Simulation summary

Compound, Case, Theory, Shortest bond length Ta-Cl [Å], Longest bond length Ta-Cl [Å], Bond length Ta-Ge (to the surface) [Å], Height above the adsorbate-free surface's top heavy atom [Å]
"bare Ge(100), with buckled dimers (p(2×2))", "Ta atom (bonded to 5 Cl, and to Ge of the surface) of intact adsorbed TaCl5, coverage 0.78 per nm²", r²SCAN+rVV10, 2.26, 2.67, 2.73, 2.3